| Crystal | Symmetry | Case | Functional | O magnetic moment [Bohr magnetons] |
|---|---|---|---|---|
| Co | Fm-3m | O-O pair (interstitial O), 108-site supercell, 3.66 Å apart, sharing 1 host neighbour, each O beside 6 Co | r²SCAN | 0.14 |